{"formula": "tetragonal CaSeO4 (calcium selenate)", "sg": "I41/a", "xc": "r2SCAN+rVV10", "density [g/cm3]": 4.15, "formation energy with respect to competing phases [meV/atom]": -124, "E_coh [eV per atom]": 4.60, "measured": "density 3.93 g/cm³ (tetragonal)"}
{"formula": "Cu2Zn", "sg": "Immm", "xc": "r²SCAN", "density [g/cm3]": 8.82, "formation energy with respect to competing phases [meV/atom]": 5, "E_coh [eV per atom]": 3.16, "total DOS at the Fermi energy [per eV per atom]": 0.27}
{"formula": "orthorhombic KI (potassium iodide)", "sg": "Cmcm", "xc": "r2SCAN+rVV10", "density [g/cm3]": 3.42, "formation energy with respect to competing phases [meV/atom]": 36, "E_coh [eV per atom]": 2.85, "measured": "KI (Fm-3m): density 3.13 g/cm³ (theoretical density), cohesive energy 125.1 kcal/mol"}
{"formula": "orthorhombic intermetallic YTi6Rh3", "sg": "Pmma", "xc": "r²SCAN", "density [g/cm3]": 6.64, "formation energy with respect to competing phases [meV/atom]": 26, "E_coh [eV per atom]": 5.43, "total DOS at the Fermi energy [per eV per atom]": 0.73}
{"formula": "tetragonal intermetallic Ti2CuCd", "sg": "P4/mmm", "xc": "r²SCAN", "density [g/cm3]": 6.86, "formation energy with respect to competing phases [meV/atom]": 51, "E_coh [eV per atom]": 3.63, "total DOS at the Fermi energy [per eV per atom]": 0.73}
{"formula": "triclinic Cu8Sn2Se2S7", "sg": "P1", "xc": "r²SCAN", "density [g/cm3]": 5.16, "formation energy with respect to competing phases [meV/atom]": 36, "E_coh [eV per atom]": 3.68, "total DOS at the Fermi energy [per eV per atom]": 0.43}
{"formula": "BaIr2As2", "sg": "I4/mmm", "xc": "r²SCAN", "density [g/cm3]": 10.37, "formation energy with respect to competing phases [meV/atom]": -33, "E_coh [eV per atom]": 5.16, "total DOS at the Fermi energy [per eV per atom]": 0.54}
{"formula": "Nd2P2SeS", "sg": "P-1", "xc": "r²SCAN", "density [g/cm3]": 5.57, "formation energy with respect to competing phases [meV/atom]": 13}
{"formula": "hexagonal intermetallic SmMgPd", "sg": "P-62m", "xc": "r²SCAN", "density [g/cm3]": 6.96, "formation energy with respect to competing phases [meV/atom]": -19, "total DOS at the Fermi energy [per eV per atom]": 0.74}
{"formula": "CsSrGe2", "sg": "Pmmn", "xc": "GGA-PBE", "density [g/cm3]": 4.29, "formation energy with respect to competing phases [meV/atom]": 74, "E_coh [eV per atom]": 2.80, "total DOS at the Fermi energy [per eV per atom]": 0.61}
{"formula": "tetragonal SbOCl (antimonyl chloride)", "sg": "P4/nmm", "xc": "r2SCAN+D4", "density [g/cm3]": 5.37, "formation energy with respect to competing phases [meV/atom]": 44, "measured": "SbOCl (P21/c): density 4.31 g/cm³ (directly measured density)"}
{"formula": "hexagonal intermetallic PdBi", "sg": "P63/mmc", "xc": "GGA-PBE", "density [g/cm3]": 11.26, "formation energy with respect to competing phases [meV/atom]": -61, "E_coh [eV per atom]": 3.43, "total DOS at the Fermi energy [per eV per atom]": 0.49, "measured": "density 11.88 g/cm³ (sobolevskite, X-ray density)"}